{"compound": "β-Ga2O3", "space_group": "C2/m", "system": "Cl_O-C_O, charge 0, spin 1/2, on the O site with 3 Ga at a mean 1.91 Å and the O site with 4 Ga at a mean 2.01 Å, about Cs symmetry, nucleus: O with 3 Ga at 1.83 to 1.96 Å, 2.98 Å from the atom with the most spin, mean of 2 alike", "method": "r2SCAN on HSE06 geometries", "remark": "this charge is never the stable one; in a test radical the isotropic part was over 25% off the all-electron value", "isotropic hyperfine parameter a for ¹⁷O [MHz]": -25.5, "uniaxial hyperfine constant b of the oxygen-17 nucleus (A∥ = a + 2b) [MHz]": -6.71}
{"compound": "the aqueous cleavage of the Si-Si bond of SiF3-Si(OH)3 (a cluster model of silicon) by HF", "system": "3 further explicit waters, etchant at 1 mol/L, associative path", "method": "ωB97M-V/SMD//B3LYP-D4", "remark": "this method missed its lab check", "ΔGRC relative to isolated reactants (T = 25 °C) [kJ/mol]": 20.1, "Gibbs energy of the first transition state relative to the separated reactants (Si-F forms, Si-O forms and H transfer, 25 °C) [kJ/mol]": 44.9, "G(first intermediate, adduct) − G(separated reactants) at 25 °C [kJ/mol]": 18.2, "ΔG‡ measured from the separated reactants at 25 °C (TS2: Si–Si scission and H transfer) [kJ/mol]": 76.7, "Gibbs free energy of the second intermediate (bond cleaved, new group on the central atom) relative to the separated reactants at 25 °C [kJ/mol]": 59.8, "Gibbs free energy change from the separated reactants to the product complex at 25 °C [kJ/mol]": -125.5}
{"compound": "reaction Ni(iPr-amd)2* → Ni(iPr-amd)* + iPr-amd* on Al/Ni-terminated NiAl(110) precovered with 12.2 Al per nm²", "system": "1.64 nm² cell, iPr-amd: N,N'-diisopropylacetamidinate", "method": "RPBE//rev-vdW-DF2", "remark": "the saddle has no imaginary mode on a rigid slab; the surface itself rearranges", "Ea,app (from the gas-phase reactant) [eV]": -0.39}
{"compound": "bare w-ZnO(10-10)", "system": "ordered monolayer of the amine C8H19N (R-NH2 → RNH2*, R = octyl), molecular coverage 2.98 nm⁻², 1 per periodic cell", "method": "r2SCAN+rVV10 on rev-vdW-DF2 geometries", "remark": "not checked against measurements", "per-molecule reaction energy ΔEr (from the uncoated surface and gaseous reactant, ΔEr < 0 favorable) [eV]": -2.20}
{"compound": "amorphous In-Zn oxide (In:Zn = 2:1)", "system": "O atom (neighbours Zn at 1.94 Å (which has 4 O), In at 2.15 Å (6 O), Zn at 2.21 Å (5 O), In at 2.23 Å (5 O)), defect-free, quenched sample 4, 1 eV broadening, energy scale calibrated to ZnO's measured peak", "method": "LAK with a full core hole on r2SCAN geometries", "remark": "not checked against measurements; a learned potential made the glass", "O K-edge absorption cross section at the 1st of 3 peaks [Mb]": 1.02, "σ_abs at O K-edge peak 2 of 3 [Mb]": 0.68, "oxygen K-edge X-ray absorption cross section at peak 3 of 3 [Mb]": 0.51}
{"compound": "Zn(C2H5)2 adsorbed on Mo(110) precovered with 3.6 C2H5 per nm²", "system": "1.12 nm² cell", "method": "RPBE//rev-vdW-DF2", "remark": "the same calculation in rev-vdW-DF2 missed its lab check on clean surfaces; the layer rearranges into a higher form than its reference, and a lower one may exist; an adsorbed state may be short-lived; it may split as it lands", "ΔE_ads relative to the clean surface (positive = weaker adsorption) [eV]": 0.72}
{"compound": "antipolar orthorhombic (Pbca) ZrO2 with Lu on 6.25% of the cation sites and compensating vacancies on 1.56% of the O sites", "system": "clamped to the polar phase's (111) plane at -2% biaxial strain, in its own lowest orientation, one quasi-random Zr30Lu2O63 cell", "method": "r2SCAN+rVV10", "remark": "not checked against measurements", "energy difference from the polar Pca2_1 film, E − E_film(Pca2_1) [meV per formula unit]": -12.3}
{"compound": "vacancy-compensated, anion-doped Pca2₁ HfO2 with C on 1.56% of anion sites and 1.56% of O sites empty", "system": "stress-free Hf32CO62 supercell, uniform ferroelectric switching through the tetragonal phase", "method": "r2SCAN+rVV10", "mean displacement of the anion sublattice relative to the cation sublattice [angstrom]": 0.507, "effective anion charge averaged over the switching path [e]": -1.99}
{"compound": "unsupported 6-cation-layer Hf0.5Zr0.5O2 (100) slab cleaved from the antipolar Pbca phase", "system": "indexed using lattice parameters 10.0, 5.2 and 5.1 Å, Hf planes alternating with Zr planes, 1 additional peroxidic O per 27 Å² on each of the two surfaces", "method": "HSE06 on r2SCAN+rVV10 geometries", "remark": "not checked against measurements; the k-mesh can miss a band edge", "E_vac − E_VBM averaged over both surfaces [eV]": 8.09, "electron affinity averaged over both surfaces [eV]": 2.76, "calculated band-gap energy (counting any surface states) [eV]": 5.33}
{"compound": "cubic BN", "system": "N_B, total spin moment of 1 μB in the +1 charge state and 0 μB in the 0 charge state", "method": "HISS", "remark": "such values missed their lab check", "vertical emission energy for radiative electron capture at charge state +1 [eV]": 2.46, "vertical excitation energy from the defect level to the CBM, initial charge state 0 [eV]": 4.56, "vertical emission energy for radiative capture of a hole by the defect in charge state 0 [eV]": 2.09, "optical ionization energy (vertical) for hole detrapping from charge +1 [eV]": 4.19}
{"compound": "alpha-cristobalite SiO2 (101) surface carrying 4.9 × 10¹⁴ single silanols/cm²", "system": "band of the C-C stretch of CH bonded to two C and Hf (mixed with the bend of CH bonded to two C and Hf; 2 modes per cell) at the reacting site after the step O-H* + HfCp(NMe2)3 → O-Hf(C5H5)(NMe2)2* + HNMe2, 1.6 nm² surface cell", "method": "r2SCAN+rVV10", "remark": "not checked against measurements; the product may have lower forms", "infrared intensity I⊥ (per cell, field perpendicular to the surface plane) [km/mol]": 0.0}
{"compound": "amorphous 2:1:3 indium-gallium-zinc oxide", "system": "O atom (neighbours Ga at 1.86 Å (which has 4 O), Zn at 1.98 Å (4 O), Zn at 2.06 Å (4 O), In at 2.25 Å (6 O)), defect-free, melt-quenched sample 6, broadened by 1 eV, energy scale aligned to the experimental peak of ZnO", "method": "LAK with a full core hole on r2SCAN geometries", "remark": "not checked against measurements; a learned potential made the glass", "O K-edge absorption cross section at the 1st of 2 peaks [Mb]": 1.14, "σ_abs at O K-edge peak 2 of 2 [Mb]": 0.87}
{"compound": "gas-phase dissociation TiH(vinyl)3 → Ti(vinyl)3 + H", "method": "r2SCAN-D4//ωB97X-D3(BJ)", "remark": "not checked against measurements", "bond dissociation energy D_0 [eV]": 2.53}
{"compound": "dissociation of adsorbed (CH3)2NNH2 to adsorbed N(CH3)2 and NH2 on the Rh(111) surface with CO preadsorbed at a coverage of 9.9 nm⁻²", "system": "supercell area of 1.01 nm²", "method": "harmonic transition-state theory on optB88-vdW//rev-vdW-DF2", "remark": "the same calculation in rev-vdW-DF2 missed its lab check on clean surfaces' barriers; the surface itself rearranges; the layer rearranges into a higher form than its reference, and a lower one may exist; the saddle is mainly another motion than the bond's breaking; may be too fast, as any rise to the separated fragments isn't counted", "log10(kf/s⁻¹) at 200 °C": -1.4, "log10(kf/s⁻¹) at 300 °C": 1.4, "log10(kf/s⁻¹) at 400 °C": 3.3}
{"compound": "amorphous In2O3", "system": "O atom (neighbours In at 2.07 Å (which has 4 O), In at 2.11 Å (5 O), In at 2.14 Å (5 O); 2.1 Å from the defect) at an O vacancy (charge +2; the missing O was bonded to 4 In; nearest metals In at 2.2 Å, In at 2.6 Å, In at 2.7 Å, In at 2.8 Å and In at 3.6 Å)", "method": "LAK ΔSCF on r2SCAN geometries", "remark": "not checked against measurements; a learned potential made the glass; includes a lasting rearrangement of the glass; without the cell's charged background, about 0.2 eV higher per unit of positive charge", "oxygen 1s core-level binding energy minus its mean value in the film without defects [eV]": 0.60}
{"compound": "near-interface H-decorated B_C defect in the polar-face SiO2/4H-SiC stack", "system": "in the 4H-SiC, 3.8 Å away from interface 1 with SiO2, Si face (0001)", "method": "DFT (r2SCAN)", "remark": "one site in one model; the passivant doesn't stay bonded at the defect; the same calculation in HSE06 missed its lab check", "ε(0/-2) − E_VBM, 4H-SiC [eV]": 2.43}
{"compound": "cubic Ni1 Si2", "space_group": "Fm-3m", "system": "vacancy-mediated ruthenium diffusion, Ni sublattice, paired with V_Ni, rich limits at the elemental references or the onset of spontaneous vacancy formation, other compounds not considered", "method": "PBEsol on r2SCAN geometries", "remark": "the same calculation in r2SCAN missed its lab check; an upper bound; diffusion in real samples may be far faster", "diffusion activation energy at the equilibrium vacancy concentration under Ni-rich conditions [eV]": 6.39, "diffusion activation energy at the equilibrium vacancy concentration under Si-rich conditions [eV]": 5.03}
{"compound": "gaseous c-C4F8", "system": "name: octafluorocyclobutane", "method": "binary-encounter-Bethe (BEB) theory on G0W0 levels//ωB97X-D3(BJ)", "remark": "this method missed its lab check", "maximum total electron-impact ionization cross section [Å²]": 14.8}
{"compound": "interstitial Sn in amorphous W39Si23N38", "system": "inserted into the largest voids, then relaxed, average over sites", "method": "DFT (r2SCAN)", "remark": "this method missed its lab check; a learned potential made the glass; other atoms move most in some hops; the glass settled further at some sites; single hops understate the barrier to diffusion", "minimum migration energy for one hop [eV]": 2.61}
{"compound": "4H-SiC", "space_group": "P63mc", "system": "vanadium (V, which isn't a vacancy) on Si's site next to interstitial F, 4H polytype, charge -1, spin 1/2, on the hexagonal site of Si, about Cs symmetry, nucleus: F with 2 Si at 1.87 to 1.88 Å and 1 V at 1.89 Å, part of the defect, 1.89 Å from the atom with the most spin", "method": "r2SCAN on HSE06 geometries", "remark": "in a test radical the isotropic part was over 25% off the all-electron value", "¹⁹F isotropic hyperfine interaction A_iso [MHz]": 3.03, "¹⁹F dipolar hyperfine coupling T (A∥ = A_iso + 2T) [MHz]": 6.97}
{"compound": "zinc- and zirconium-codoped wurtzite Al0.75Sc0.25N, with 4.17% and 4.17% of cation sites occupied, respectively", "system": "σ = 0, Al32Sc12Zr2Zn2N48 SQS (one configuration), homogeneous P reversal, wurtzite → h-BN-like → inverted wurtzite", "method": "DFT (PBEsol)", "remark": "not checked against measurements", "transition-state energy for polarization switching, relative to the initial polar state [meV per formula unit]": 70.1, "ΔE between final and initial polarization states, E_final − E_initial, with dopants kept on their original sites [meV per formula unit]": 9.2, "spontaneous polarisation along c, taken as half the switched charge [μC cm⁻²]": 111.2}
{"compound": "gaseous PH(NHMe)2", "system": "name: bis(methylamino)phosphine", "method": "G0W0@ωB97X-D3(BJ)//ωB97X-D3(BJ)", "binding energy of occupied level 7, counted from the highest, with levels of like energy grouped [eV]": 14.7, "binding energy of occupied level 8, counted from the highest, with levels of like energy grouped [eV]": 15.1, "binding energy of occupied level 9, counted from the highest, with levels of like energy grouped [eV]": 15.4, "binding energy of occupied level 10, counted from the highest, with levels of like energy grouped [eV]": 16.1, "binding energy of occupied level 11, counted from the highest, with levels of like energy grouped [eV]": 16.5, "binding energy of occupied level 12, counted from the highest, with levels of like energy grouped [eV]": 19.6}
{"compound": "monoclinic HfO2", "space_group": "P21/c", "system": "S on O's site next to W on Hf's site, charge 0, spin 1, on the O site with 3 Hf at a mean 2.08 Å, about C1 symmetry, nucleus: Hf with 7 O at 2.04 to 2.26 Å, 3.35 Å from the atom with the most spin", "method": "PBEsol on HSE06 geometries", "local spin population from Voronoi analysis [electrons]": 0.010}
{"compound": "pristine GaN(10-10)", "system": "O atom (bonded to C, and to Ga of the surface; one of 2 alike) of intact adsorbed CO2, adsorbed at an areal density of 1.01/nm²", "method": "HSE06 ΔSCF on r2SCAN+rVV10 geometries", "remark": "not checked against measurements", "O 1s binding energy shift relative to O bonded to C in gas-phase CO2 [eV]": -4.93}
{"compound": "SiMe4 adsorbed on bare Al(111)", "system": "undissociated, 0.91 molecules/nm²", "method": "vdW-DF2", "remark": "the same calculation in r2SCAN+rVV10 missed its lab check", "adsorbate binding energy Eb (more negative = stronger binding) [eV]": -0.35}
{"compound": "monoclinic Al7 N8 Sc1", "space_group": "Cm", "system": "Mo_i, alloy with ordered site occupancies", "method": "hybrid DFT (HSE06)", "r_min(Mo–N), charge state q = -3 [angstrom]": 2.16}
{"compound": "galena (PbS)", "system": "P_S, chemical potentials referenced to the elemental phases", "method": "hybrid DFT (HSE06)", "remark": "not checked against measurements", "defect formation energy at mid-gap [eV]": 1.44, "lowest-formation-energy charge state at midgap [e]": -1, "formation energy E_f of the defect with charge -1 for a Fermi level at the top of the valence band [eV]": 1.85}
{"compound": "AlClI3 adsorbed on Al-terminated D023-ZrAl3(110)", "method": "rev-vdW-DF2", "remark": "some starts fell apart, so it may be short-lived", "smallest bond length between I of the adsorbate and Al of the surface [angstrom]": 2.89, "intramolecular Al–Cl bond length of the adsorbed species [angstrom]": 2.11, "longest Al–I bond in the adsorbed species [angstrom]": 2.61}
{"compound": "vacant O site in amorphous In–Ga–Zn oxide (In:Ga:Zn = 3:1:1)", "system": "structure 7, 168 atoms per cell", "method": "DD-PBE0 + transition-state theory with r2SCAN prefactors", "remark": "a learned potential made the glass; not checked against measurements; the highest saddle's energy is only estimated; corrected for the glass's own relaxation", "activation energy Ea for diffusion of the defect with charge +2 between 100 and 400 °C [eV]": 1.18, "log10 D0 (cm²/s), q = +2, 100–400 °C": -0.5}
{"compound": "rutile SnO2", "space_group": "P4_2/mnm", "system": "Ti_Sn, total spin moment of 1 μB in the +1 charge state and 0 μB in the 0 charge state", "method": "DD-r2SCAN + one-dimensional multiphonon theory with HSE06 coupling", "remark": "other routes probably dominate; such values missed their lab check badly, and real capture can be far faster", "electron capture cross-section σn at 300 K via direct multiphonon emission, defect charge q = +1 before capture [cm²]": 1.6e-24}
{"compound": "pristine TiN(100) surface", "system": "etch step *NH2 + *NH → *N + NH3(g) (NH3 forming from NH2 and a neighbouring NH; once the site has reacted with 3 HCl), 1.16 nm² supercell", "method": "r2SCAN+rVV10", "remark": "not checked against measurements; other bonds change too; the initial surface may have a lower form; the reference surface relaxed to a lower form", "reaction energy including product desorption [eV]": 0.27}
{"compound": "bare C54-phase TiSi2(001)", "system": "W atom (in Cl3W; bonded to 3 Cl, and to 2 Si and 2 Ti of the surface) of reacted WCl6 (split into Cl3W (on Si and Ti) and 3 × Cl (on Ti)), adsorbed at an areal density of 0.64/nm²", "method": "PBEsol ΔSCF on r2SCAN+rVV10 geometries", "remark": "not checked against measurements; the thin slab distorts; the surface is metastable, as it has a lower form; other products may be lower; less sure for a transition metal in a compound", "W 4f7/2 BE shift from W with 6 bonded Cl neighbors in WCl6 vapor (WF of the adsorbate-free surface added) [eV]": -7.39}